{"formula": "trigonal Sc3In4GaBAl3N12", "sg": "P3, no. 143", "case": "neutral V(In) defect (site 3 of 4), 24-atom supercell", "xc": "PBEsol", "avg. 1NN radial relaxation around the defect (+ outward, − inward) [Å]": 0.014, "largest host-atom relaxation distance [Å]": 0.119}
{"formula": "CaBr2", "case": "sheet", "xc": "r2SCAN", "cell parameter a [Å]": 4.258, "vertical distance between the top and bottom atoms [Å]": 3.118}